First-principles data

Within HSE06 hybrid DFT, Cu3Au5In (Imm2) is found to have a computed band gap of 0.0 eV. A neutral nitrogen vacancy defect (site 1 of 2) in YSc2Ga3N6 (C2/m) (36-atom cell, μi = μi(pure element)) was studied in PET-OMat-S+D3(BJ) (machine-learned potential), where its defect formation energy equals 3.1 eV.